Lu2 Nb1 O8 V1 [I-4m2, No. 119] by GGA-PBEsol => effective mass of electrons 1.35 m₀
Cd8SeTe7 [Pmm2] by GGA-PBEsol => effective mass of electrons 0.05 m₀
ordered Mg0.25Cd0.75Se [R3m, No. 160] by mBJ => effective mass of electrons 0.20 m₀
Hg1 Pb2 S2 Te1 [Cm, No. 8] by WC => effective mass of electrons 0.25 m₀
N1 O2 Pb1 Ta1 [Imma, No. 74], at the lattice parameters of BaTaNO2 by r²SCAN (remark: doubtful) => effective mass of electrons 0.43 m₀
C6H6 [Pbca] by rVV10 => effective mass of electrons 1.64 m₀
O7 Sr2 V2 [Cmcm, No. 63], at the lattice parameters of Sr2Ta2O7 by r²SCAN => effective mass of electrons 1.74 m₀
Ba3ZrTi2O9 [Amm2], at 3 GPa by r²SCAN => effective mass of electrons 0.67 m₀